formula; symmetry; method; result
hexagonal GaZnNb4C2; P-6m2; r²SCAN; volume per atom 14.5 A^3/atom
monoclinic V4Ba12O19; C2; HSE06; calculated VBM–CBM gap 0.00 eV
CsTi2OSe2; P4/mmm; r²SCAN; volume per atom 22.4 A^3/atom
orthorhombic SnZrTe3; Pnma; r2SCAN+rVV10; volume per atom 33.0 A^3/atom